Calculated properties

When Fe at the Si position (Fe_Si) in 4H-carborundum (4H polytype, hexagonal (h) Si site, charge +2, 2 unpaired electrons) is calculated with PBEsol (partly with r2SCAN force constants) + T-matrix (remark: not checked against measurements; the defect's scattering is probably a little low; a charged defect's resonance can depend on the cell's size; leaves out scattering by the defect's spin or reorientation; from a small supercell, whose images affect the defect strongly; sensitive to a small gap between the defect's levels), the ν_res, lowest resonant scattering frequency of phonons, sharp or broad, from phase shifts is 6.8 THz.

When an interstitial As atom (As_i) in beta-trisilicon tetranitride (charge +2, 1 unpaired electron) is calculated with r2SCAN + T-matrix (remark: not checked against measurements; the defect's scattering is probably a little low; a charged defect's resonance can depend on the cell's size; leaves out scattering by the defect's spin or reorientation; this method makes the pure crystal's conductivity far too high; rough, as an atom is too loosely held to be harmonic), the ν_res, lowest resonant scattering frequency of phonons, sharp or broad, from phase shifts is 1.6 THz.

We ran r2SCAN + T-matrix on F at the N position (F_N) in cubic boron nitride (space group F-43m, cubic) (neutral) (remark: not checked against measurements; rough, as a distortion around the defect is nearly unstable) and found that its ν_res, lowest resonant scattering frequency of phonons, sharp or broad, from phase shifts is 5.0 THz.

When Zr on In's site in ZnInGaO4 (space group R3m) (ordered model, charge +1) is calculated with HSE06 (partly with r2SCAN force constants) + T-matrix (remark: not checked against measurements; the defect's scattering is probably a little low; a charged defect's resonance can depend on the cell's size; the change in the bonds probably reaches beyond the atoms calculated; the real, disordered material conducts heat much less well), the ν_res, lowest resonant scattering frequency of phonons, sharp or broad, from phase shifts is 1.7 THz.

We ran PBEsol (partly with r2SCAN force constants) + T-matrix on C on O's site in beta-Ga2O3 (space group C2/m) (threefold (two tetrahedral Ga neighbors) O site, charge +4, C relaxed off the site, like an interstitial beside a vacancy) (remark: not checked against measurements; the defect's scattering is probably a little low; a charged defect's resonance can depend on the cell's size; rough, as an atom is too loosely held to be harmonic) and found that its ν_res, lowest resonant scattering frequency of phonons, sharp or broad, from phase shifts is 1.5 THz.

We ran PBEsol (partly with r2SCAN force constants) + T-matrix on Mg at the B position (Mg_B) in zinc-blende boron monophosphide (space group F-43m, cubic) (charge -1) (remark: not checked against measurements) and found that its ν_res, lowest resonant scattering frequency of phonons, sharp or broad, from phase shifts is 3.8 THz.

When a substitutional O impurity (O_C) in cubic carbon (space group Fd-3m, cubic) (neutral, 2 unpaired electrons) is calculated with HSE06 (partly with r2SCAN force constants) + T-matrix (remark: not checked against measurements; leaves out scattering by the defect's spin or reorientation; from a small supercell, whose images affect the defect strongly), the ν_res, lowest resonant scattering frequency of phonons, sharp or broad, from phase shifts is 13 THz.